Calculated properties

Formula	Symmetry	Case	Functional	Remark	Result
IrCl(CO)3 adsorbed on Ir(111) precovered with 5.8 NH per nm²	-	1.03 nm² cell	rev-vdW-DF2	a bond is so stretched that an adsorbate may be little more than its pieces; the layer rearranges into a higher form than its reference, and a lower one may exist	minimum Ir(ads)-Ir(surf) bond distance 2.65 Å; minimum adsorbate–surface C–Ir distance 2.00 Å; minimum adsorbate–surface Cl–Ir distance 2.42 Å; largest Ir-C bond length inside the adsorbate 2.05 Å; largest C-O bond length inside the adsorbate 1.19 Å
AlBrCl₃* → AlCl₃* + Br* step on Al-terminated D0₂₃-ZrAl₃(110)	-	-	harmonic transition-state theory on rev-vdW-DF2	this method missed its lab check on barriers; no saddle, as the path falls straight to the products; a reactant or product has no intact minimum	log10 of the site-normalized backward rate constant in s⁻¹ at unit coverages, 300 °C 7.7
gas-phase ion-pair formation e⁻ + SnF(hmds) → SnF⁻ + hmds⁺ (rearranged) + e⁻	-	hmds: bis(trimethylsilyl)amido	PBE0-D3(BJ)//ωB97X-D3(BJ)	not checked against measurements	0 K thermochemical limit for the reaction 7.94 eV
an O vacancy with added F near the interface of SiO2 on Si(001) (model 3)	-	0.3 Å into the Si from interface 1	HSE06	one site in one model; this method missed its lab check	thermodynamic transition level ε(+1/-1) relative to the Si valence band maximum 0.96 eV
the gas-phase insertion TiF4 + SiHCl → Ti(SiHClF)F3	-	-	CCSD(T)//ωB97X-D3(BJ)	the same calculation in ωB97M-V missed its lab check on transition metals' reaction enthalpies	H(products) − H(reactants) at 298 K -123.3 kJ/mol
bare Mo(110)	-	band of the antisymmetric C-H stretch of CH3 bonded to N (2 modes per cell) at the reacting site before the step NMe2* → NMe* + CH3* (earlier: NMe2 is adsorbed alone), 1.1 nm² cell	r²SCAN+rVV10	not checked against measurements	infrared intensity I<sub>⊥</sub> (per cell, field perpendicular to the surface plane) 2.0 km/mol
reaction Al(N(CH3)2)2(Me-amd)* → Al(N(CH3)2)(Me-amd)* + N(CH3)2* on Al-terminated NiAl(100)	-	Me-amd: N,N'-dimethylacetamidinate	optB88-vdW//rev-vdW-DF2	the same calculation in rev-vdW-DF2 missed its lab check; the barrier may be far too high, as the path may not begin at the reactant's lowest pose; no saddle, as the path falls straight to the products	E<sub>max</sub>(proposed path) − E(adsorbed reactant) 0.75 eV; barrier along the proposed path, relative to the gas-phase reactant -3.42 eV
reaction Rh(CH2CHCHCH2)(Cp)* → Rh(CH2CHCHCH2)* + (Cp)* on Rh(111) precovered with 1.9 (Cp) per nm²	-	1.57 nm² of surface per periodic cell	harmonic transition-state theory on optB88-vdW//rev-vdW-DF2	the same calculation in rev-vdW-DF2 missed its lab check on clean surfaces' barriers; no saddle, as the path falls straight to the products; may be too fast, as any rise to the separated fragments isn't counted	log10 of the probability of reaction per impinging gas molecule at 300 °C, provided the layer does not block it 0.0
amorphous InGaZnO4 with 6.9 OH per nm²	-	band of the antisymmetric C-H stretch of CH3 bonded to Si (the higher in wavenumber of 2 such; 3 modes per cell) at the reacting site after the step O-H* + O-SiMe2(NMe2)* → (O)2SiMe2* + HNMe2 (earlier: SiMe2(NMe2)2 binds at O-H and loses NMe2 as HNMe2), 1.2 nm² cell	PBEsol	such values missed their lab check in r2SCAN+rVV10; one small patch, and a learned potential made the glass; the product may have lower forms	intensity-weighted ⟨ν̃_harm⟩ 3040 cm-1
GaN (gallium nitride)	-	vacancy–Fe complex (V<sub>Ga</sub>–Fe<sub>Ga</sub>), most stable geometry for each charge state	r2SCAN	the spin is unsure; not checked against measurements	defect relaxation volume in charge state +1 at E<sub>F</sub> = E<sub>VBM</sub> 4.2 Å3; relaxation volume at charge +1, Fermi level at the bottom of the conduction band 9.9 Å3; sensitivity of the defect formation energy to biaxial tensile strain in the (001) plane, charge state +1, electron chemical potential at the VBM -133 meV/%; strain derivative of the defect formation energy for uniaxial stress along [100] (tensile strain positive), charge state +1, E<sub>F</sub> at the VBM, minimum over defect orientations -47 meV/%; strain coefficient of the formation energy (tension positive) for uniaxial loading along [100] with free lateral relaxation, most positive over orientations, charge +1, Fermi level at E<sub>V</sub> -44 meV/%
bare (001) face of AlAs with the β-type centered (4×4) reconstruction	-	reaction Ga(CH3)3(g) → Ga(CH3)2* + CH3* (dissociative adsorption) at the two atoms of one dimer (bare As and bare As), mid-block dimer, 1.28 nm² periodic cell	RPBE//r²SCAN+rVV10	r2SCAN+rVV10 missed its lab check on barriers; a lower path may exist	activation energy from the adsorbed state 1.58 eV; energy of the transition state above the separated reactants 1.76 eV; barrier for the reverse reaction 1.71 eV; overall barrier height, largest energy difference between any state and a later, higher one 1.76 eV
free monolayer of h-BN	-	one impact of a neutral 25 eV Ar atom, incident along the normal, on a line that passes 0.08 Å from N at the top and 1.38 Å from B at the top, slab at 0 K, depths below the host's highest atom, negative above it	r²SCAN molecular dynamics	one trajectory, not a mean	instantaneous projectile kinetic energy (t = 1.2 fs) 25.02 eV; instantaneous projectile kinetic energy (t = 7.1 fs) 24.74 eV; instantaneous projectile kinetic energy (t = 13 fs) 22.30 eV; instantaneous projectile kinetic energy (t = 20.6 fs) 10.11 eV; instantaneous projectile kinetic energy (t = 42.1 fs) 0.21 eV; instantaneous projectile kinetic energy (t = 82.1 fs) 0.80 eV
reaction SiCl<sub>4</sub>* → SiCl<sub>3</sub>* + Cl* on Si-terminated NbSi<sub>2</sub>(10-12) precovered with 6.5 CH<sub>3</sub> per nm²	-	1.53 nm² of surface per periodic cell	RPBE//rev-vdW-DF2	the barrier may be too high, as the path starts above the reactants' lowest state; the surface itself rearranges; may include a further rebuilding of the surface; the barrier may be too low, as DFT didn't follow the whole path	E<sub>TS</sub> − E(gas-phase reactant) 2.16 eV
P on the W site at the coincidence interface between tetragonal WSi<sub>2</sub>(110) and Ta-terminated TaN(0001) in the WC structure	-	1 solute per 0.71 nm², 4:9 surface unit cell match, twist angle 0.2°, TaN strain 3.1% and 2.3%	r2SCAN	not checked against measurements; an idealized interface, with no sites tried inside the TaN; the host has moments that may be an artifact; the conductor would break within itself first	E<sub>seg</sub> at the TaN fracture surface vs. a bulk WSi<sub>2</sub> substitutional site (negative = bound) -7.15 eV
an O vacancy with added 2 H near the interface of amorphous HfO2 on amorphous SiO2 (model 2)	-	1.0 Å into the amorphous HfO2 from interface 1	r2SCAN	one site in one model; not checked against measurements	binding energy (positive if bound) relative to 2 separate atoms of interstitial H 5.0 Å into the amorphous HfO<sub>2</sub>, Fermi level at the CBM of amorphous HfO<sub>2</sub> -0.22 eV
bimolecular gas-phase abstraction step NH<sub>2</sub> + Nb(CH<sub>3</sub>)<sub>3</sub>Cl<sub>2</sub> → NH<sub>3</sub> + Nb(CH<sub>2</sub>)(CH<sub>3</sub>)<sub>2</sub>Cl<sub>2</sub>	-	-	ωB97X-D3(BJ)	a species has a lower, rearranged form	298 K reaction entropy at 1 bar 11.3 J/(mol K); reaction zero-point energy change ΔE<sub>ZPE</sub> 5.9 kJ/mol
a-Si<sub>3</sub>N<sub>4</sub> carrying 4.3 F and 4.3 NH per square nanometre	-	surface Si atom (bonded to 4 N, and to N of the adsorbate; 1.4 Å below the adsorbate-free surface's top heavy atom) beside intact adsorbed Hf(NMe2)4, surface concentration Γ = 0.86 nm⁻²	r²SCAN ΔSCF on r²SCAN+rVV10 geometries	its lab check passed, but had no case like this; one small patch, and a learned potential made the glass; the surface is metastable, as it has a lower form	Si 2p3/2 core-level binding energy (CLBE, from the surface's pre-adsorption vacuum level, aligned to one measured peak) 107.13 eV; Si 2p3/2 core-level shift with respect to the substrate line 0.11 eV; initial-state component of the Si 2p3/2 binding energy shift with respect to the substrate line 0.30 eV; ΔBE_final(Si 2p3/2) vs. substrate peak -0.19 eV
β-gallium oxide	C2/m, no. 12	Ti–Al complex (Ti<sub>Ga</sub>–Al<sub>Ga</sub>), q = +1, 6-fold coordinated Ga site, host Ga–O bond lengths 1.94–2.07 Å	r2SCAN	-	Bader charge of one O atom 3.2 Å from the defect center (lower value of the 2 types at that distance) -1.40 e; O QTAIM charge (single atom, 3.2 Å from the defect centre, higher-valued of 2 site types there) -1.23 e; Bader charge of one O atom 3.3 Å from the defect center (lower value of the 2 types at that distance) -1.39 e; O QTAIM charge (single atom, 3.3 Å from the defect centre, higher-valued of 2 site types there) -1.30 e; Bader atomic charge at a single Ga site (distance to defect centre: 4.1 Å) 2.00 e; Bader atomic charge at a single Ga site (distance to defect centre: 4.3 Å) 1.92 e
MgO (magnesium oxide)	-	Pb incorporated on the Mg sublattice, charge 0, atom: O with 5 Mg at 1.95 to 2.16 Å and 1 Pb at 2.34 Å, 2.3 Å from the defect	r2SCAN	-	ground-state Bader charge of O -1.59 e; O Bader charge variation ΔQ with respect to the perfect lattice 0.08 e
hydroxylated α-cristobalite SiO<sub>2</sub>(101) (single silanols, 4.9 OH/nm²)	-	C atom (in C8H17FeN2; bonded to 3 H and C; C-C 1.53 Å; one of 4 alike) of the adsorbed product of the step O-H* + Fe(iPr-amd)2 → O-Fe(iPr-amd)* + HiPr-amd (iPr-amd = N,N'-diisopropylacetamidinato), surface concentration Γ = 0.61 nm⁻²	HSE06 ΔSCF on r²SCAN+rVV10 geometries	its lab check passed, but had no case like this; the product may have lower forms; less sure, as electrons probably drifted into a level that the hole pulls down	C 1s core-level binding energy (CLBE, from the surface's pre-adsorption vacuum level, aligned to one measured peak) 289.97 eV
InF<sub>3</sub>(01-12) surface	-	ligand transfer F* + SiBr4 → Br* + SiFBr3, which hands Br to a top In atom (originally bonded to 6 F), simulation cell with a 1.17 nm² cross-section parallel to the surface	ωB97M-V//r²SCAN+rVV10	r2SCAN+rVV10 missed its lab check on barriers	activation energy from the adsorbed state 0.28 eV; ΔE<sub>TS</sub> (relative to the separated reactants) -0.21 eV; reverse activation energy from the adsorbed products 1.11 eV
4H-SiC(1-100) with an overlayer of SiO<sub>2</sub>	-	O atom (bonded to 2 Si at 1.60 to 1.61 Å with an angle of 155°; 5.3 Å from the defect's centre; 6.1 Å into the amorphous SiO2 from the other interface) at an O vacancy (charge +1; spin moment 1 μB; 4.6 Å into the amorphous SiO2 from the interface) in a stack	r²SCAN ΔSCF on HSE06 geometries	atoms' shifts narrowly missed their lab check; one small model of the interface; the mean of any spin-split line; atoms move off their sites	O 1s chemical shift relative to the same atom in the absence of the defect 0.16 eV
In_P point defect near the interface of a coherent In<sub>0.5</sub>Ga<sub>0.5</sub>As epilayer on InP(001)	-	depth 5.2 Å in InP from interface 1, 4 In nearest neighbours	TASK	one site in one model; the same calculation in HSE06 missed its lab check	+1/0 CTL relative to the In<sub>0.5</sub>Ga<sub>0.5</sub>As VBM 0.08 eV; 0/-1 CTL relative to the In<sub>0.5</sub>Ga<sub>0.5</sub>As VBM 0.43 eV
Al3Ir	P63/mmc	free-standing 0.43 nm diameter [2-1-10] nanowire, 4 atoms per repeat, as Al3Ir	r2SCAN	this method missed its lab check on elements' work functions; magnetic here, unlike the bulk, perhaps spuriously	Φ 3.81 eV